First-principles data

Within DFT-r2SCAN, YNaSiO4 in Pnma (at 600 K) is found to have a percentage ratio of third-order to harmonic forces under classical thermal sampling of 21, a percentage contribution of four-phonon processes to the scattering of heat-carrying phonons of 12 and a percent of lattice heat conduction due to interband phonon tunneling of 18.
Within DFT-r2SCAN, huntite-type TmAl3B4O12 (at 600 K) is found to have a percentage ratio of third-order to harmonic forces under classical thermal sampling of 16, a percentage contribution of four-phonon processes to the scattering of heat-carrying phonons of 11 and a percent of lattice heat conduction due to interband phonon tunneling of 22.
MoIn2SbO8 in Cmmm (at 300 K) was studied in r2SCAN+U, where its percentage ratio of third-order to harmonic forces under classical thermal sampling equals 14, its percentage contribution of four-phonon processes to the scattering of heat-carrying phonons equals 6 and its percent of lattice heat conduction due to interband phonon tunneling equals 2.
In3RbS5 in P2/m (at 300 K) was studied in r2SCAN+rVV10, where its percentage ratio of third-order to harmonic forces under classical thermal sampling equals 20, its percentage contribution of four-phonon processes to the scattering of heat-carrying phonons equals 21 and its percent of lattice heat conduction due to interband phonon tunneling equals 31.
Within DFT-r2SCAN, HfFeIrAl in F-43m (at 600 K) is found to have a percentage ratio of third-order to harmonic forces under classical thermal sampling of 14, a percentage contribution of four-phonon processes to the scattering of heat-carrying phonons of 8 and a percent of lattice heat conduction due to interband phonon tunneling of 1.
Within r2SCAN+rVV10, Gd6Cs2N2Te7 in C2/m (at 600 K) is found to have a percentage ratio of third-order to harmonic forces under classical thermal sampling of 25, a percentage contribution of four-phonon processes to the scattering of heat-carrying phonons of 23 and a percent of lattice heat conduction due to interband phonon tunneling of 23.
Pr2O2Se in P-3m1 (at 300 K) was studied in DFT-r2SCAN, where its percentage ratio of third-order to harmonic forces under classical thermal sampling equals 15, its percentage contribution of four-phonon processes to the scattering of heat-carrying phonons equals 6 and its percent of lattice heat conduction due to interband phonon tunneling equals 1.
ZrHf2Ca3N6 in C2/m (at 600 K) was studied in DFT-r2SCAN, where its percentage ratio of third-order to harmonic forces under classical thermal sampling equals 16, its percentage contribution of four-phonon processes to the scattering of heat-carrying phonons equals 13 and its percent of lattice heat conduction due to interband phonon tunneling equals 14.
Within DFT-r2SCAN, PdCuO2 in Pmna (at 600 K) is found to have a percentage ratio of third-order to harmonic forces under classical thermal sampling of 22, a percentage contribution of four-phonon processes to the scattering of heat-carrying phonons of 19 and a percent of lattice heat conduction due to interband phonon tunneling of 1.
SnK2O2 in P2_12_12_1 (at 300 K) was studied in DFT-r2SCAN, where its percentage ratio of third-order to harmonic forces under classical thermal sampling equals 23, its percentage contribution of four-phonon processes to the scattering of heat-carrying phonons equals 12 and its percent of lattice heat conduction due to interband phonon tunneling equals 18.
Within r2SCAN+rVV10, LaTeCl in P4/nmm (at 600 K) is found to have a percentage ratio of third-order to harmonic forces under classical thermal sampling of 23, a percentage contribution of four-phonon processes to the scattering of heat-carrying phonons of 14 and a percent of lattice heat conduction due to interband phonon tunneling of 7.
ZnSiSb2 in I-42d (at 600 K) was studied in r2SCAN+rVV10, where its percentage ratio of third-order to harmonic forces under classical thermal sampling equals 25, its percentage contribution of four-phonon processes to the scattering of heat-carrying phonons equals 26 and its percent of lattice heat conduction due to interband phonon tunneling equals 1.